Calculated properties

formula  symmetry  theory  volume [Å³/atom]
V5Tl  Cmmm  PBEsol  14.3
Sr2GeO4  I4/mmm  rSCAN  13.0
potassium gold cadmium sulfide KAuCdS$_2$  #13  vdW-DF-C09  24.8
copper aluminum indium sulfide Cu$_2$AlInS$_4$  #5  PBEsol  19.4
SnPbGe6Se6Te2  Pm  PBEsol  24.3
FeCo$_3$Ni$_8$ intermetallic  #162  MACE-MPA-0 (machine-learned potential)  11.1
molybdenum gallium oxide MoGaO$_4$  #109  PBEsol  10.6
Rb$_3$TeF  #221  B3PW91  34.8